Within ωB97X-D3(BJ), gaseous IrS⁺ (quintet, cation of: iridium monosulfide) is found to have a Ir-S distance of 2.077 Å.